HSE06 predicts that B19 WIr (+0.8% isotropic strain within the (001) plane) has a DOS near E_F (about ±0.2 eV) of 0.487 states/eV per atom, an average band velocity magnitude at E_F of 6.409 10⁵ m/s, a strain-induced change in total energy of 4.784 meV/atom and a mean in-plane stress σ_∥ (positive = tensile) of 6.441 GPa.

PBEsol predicts that NbPt2 in Cmcm (remark: doubtful: this method may have relaxed the cell to another structure than the given one) has a DOS near E_F (about ±0.2 eV) of 0.703 states/eV per atom, a polycrystalline shear modulus in the Voigt-Reuss-Hill approximation of 107.6 GPa, a Hill-averaged Young's modulus of 283.3 GPa, an orientationally averaged unscreened plasma frequency of 4.074 eV and an orientationally averaged ρλ figure of merit of 13.13 10⁻¹⁶ Ω m².

mBJ gives Mg3O2Se in Cc a hole effective mass m_h* harmonically averaged over directions of 3.175 m_e.

BLYP predicts that ε-TiO has a DOS near E_F (about ±0.2 eV) of 0.154 states/eV per atom.

PET-MAD-S 1.6 (machine-learned potential) gives BaCu2Al in R-3m (uniaxial strain ∥ [0001]: +1.5%) (remark: without LO-TO splitting) a highest Γ-point phonon frequency of 306 cm^-1.

PET-OMat-S (machine-learned potential) gives Ni5Au in P4/mmm an elastic stiffness c44 of 97.27 GPa, a VRH Poisson's ratio of 0.348, a polycrystalline longitudinal elastic wave velocity v_l of 4.899 km/s, a transverse sound velocity v_t of the polycrystalline aggregate of 2.365 km/s and a Debye temperature from elastic constants of 345.4 K.

r2SCAN gives RbMgSbI6 in P312 (pressurized to 2 GPa) (remark: without LO-TO splitting) a highest Γ-point phonon frequency of 228 cm^-1.

r2SCAN predicts that ScZn3 in P6_3/mmc has an atomic volume of 16.1 Å^3/atom.

r2SCAN gives BaMn2BiAs in I4mm (remark: not the ground state; doubtful: it relaxed to a cell whose proportions differ from the given one's by over 8%; without LO-TO splitting) a highest Γ-point phonon frequency of 199 cm^-1.

r2SCAN predicts that ordered Sc0.75In0.25N in P-43m has a calculated energy gap of 2.70 eV.

SCAN+rVV10 gives LaAgCdP2 in P3m1 an enthalpy of formation of -0.81 eV/atom.

PBEsol gives VSe in P63/mmc (+2% uniaxial strain along [0001]) (remark: not the ground state) a wavenumber of the lowest-lying optical phonon at the Brillouin zone centre (negative if imaginary) of 146.2 cm^-1.

HSE06 gives Ti3C2N in I4/mmm a calculated energy gap of 0.00 eV.

PET-OMAD-S (machine-learned potential) predicts that Sr3BiO in Pm-3m has a bulk modulus of 38 GPa.

PBEsol predicts that Ni2PdS4 in Cmmm has an atomic volume of 15.0 Å^3/atom.

HSE06 gives SrHfNiAs2 in I-4m2 a wavenumber of the lowest-lying optical phonon at the Brillouin zone centre (negative if imaginary) of 76.52 cm^-1.